First-principles data

tetragonal AsOYZn (#129) | r2SCAN with spin–orbit coupling | Seebeck coefficient S (undoped, DOS scattering, 900 K) 493 uV/K
trigonal B6BaF2O24Si3Y6 (#156) | r2SCAN (remark: signs depend on the cell's orientation) | piezoelectric coefficient d15 -6.5 pC/N | piezoelectric coefficient d22 0.5 pC/N | piezoelectric coefficient d31 0.7 pC/N | piezoelectric coefficient d33 -3.4 pC/N
cubic Mg6O8Sn (#225), electrons | HSE06 with spin–orbit coupling | Seebeck coefficient α for a doping density of 1e+18/cm³ at 600 K -450 uV/K | Seebeck coefficient α for a doping density of 1e+19/cm³ at 600 K -257 uV/K | Seebeck coefficient α for a doping density of 1e+20/cm³ at 600 K -95 uV/K
double perovskite IrLa2NaO6 | r2SCAN | Na root mean square displacement (1D RMSD) at 0 K 0.056 angstrom | La root mean square displacement (1D RMSD) at 0 K 0.035 angstrom | Ir root mean square displacement (1D RMSD) at 0 K 0.027 angstrom | O root mean square displacement (1D RMSD) at 0 K 0.059 angstrom